Calculated properties

Q: What does r2SCAN with a full core hole give for an O atom (neighbours Ga at 1.88 Å (which has 4 O), Ga at 2.00 Å (3 O), Zn at 2.08 Å (4 O), Zn at 2.30 Å (4 O); 2.47 Å from the defect) at an O vacancy (charge 0; the missing O was bonded to 2 Ga and 2 Zn; nearest metals Ga at 1.5 Å, Zn at 1.8 Å, Zn at 1.9 Å, Ga at 2.4 Å and Zn at 3.5 Å) in amorphous InGaZnO4 cooled from the melt at 3 K/ps (1 eV broadening, energy scale calibrated to ZnO's measured peak) (remark: not checked against measurements; a learned potential made the glass)?
A: The O K-edge XAS cross section at the maximum of the sole peak is 1.29 Mb.